PbO(100) (Pbcm)/Ba2ZrO4(110) (I4/mmm) heterojunction
functional: r²SCAN+rVV10 with HSE06 band edges
valence offset (film less substrate): 1.03 eV
conduction offset (film less substrate): -0.68 eV

Ga2AsP(100) (P-4m2) [zincblende (110)] grown on AlGaAs2(100) (P-4m2) [zincblende (110)]
functional: r²SCAN+rVV10
work of separation: 2.03 J/m²
shortest distance across: 2.38 Å
interface dipole: 0.11 eV

Si(001) contacted by MnSi, with Te segregated at the interface
functional: r²SCAN
interface energy: 1.81 J/m²

ScB2(10-11) (P6/mmm) grown on Ru7B3(10-10) (P6_3mc)
functional: r²SCAN+rVV10
work of separation: 4.33 J/m²
shortest distance across: 1.80 Å
contact potential: -0.99 eV

Ga2AsP(110) contacted by In
functional: r²SCAN with HSE06 band edges
remark: this method failed a lab check: a barrier's change between two contacts on one III–V crystal; this method failed a lab check: a barrier's change between two nitrides or other such compounds on Si or Ge
electron barrier: 1.33 eV
hole barrier: 0.48 eV

WN(10-10) (P-6m2) grown on GeO2(100) (P4_2/mnm)
functional: r²SCAN+rVV10
remark: this method failed a lab check: work of separation
work of separation: 1.36 J/m²

GaN(0001) contacted by Zr2Si
functional: r²SCAN with HSE06 band edges
remark: this method failed its lab check
electron barrier: 0.29 eV
hole barrier: 2.87 eV

Ir(111)/Si-ended X1 oxyorthosilicate-structured La2SiO5(010)
functional: r²SCAN+rVV10 with HSE06 band edges
electron barrier: 2.93 eV

amorphous Zr0.8Ta0.2O2.1 on 4H-SiC
functional: r²SCAN
remark: a learned potential made the glass
insulator density: 5.717 g/cm³
insulator's optical permittivity: 4.377

Al in place of Ge or Si at the interface of Si on Si0.75Ge0.25(001), 0.83×10¹⁴ per cm²
functional: r²SCAN
remark: the alloy is an ordered stand-in
segregation energy (from the interior of Si0.75Ge0.25): 0.03 eV
segregation energy (from the interior of Si): -0.12 eV

P-6m2 NbN(10-10) on R-3m NaInSe2(10-14)
functional: r²SCAN+rVV10 with HSE06 band edges
remark: this method failed a lab check: a barrier's change between two metals on one substrate
electron barrier: 1.17 eV
hole barrier: 0.61 eV

N-terminated diamond(111) contacted by Gd3Si5
functional: r²SCAN with HSE06 band edges
remark: this method failed its lab check; 4f levels left out
electron barrier: 2.48 eV
hole barrier: 2.81 eV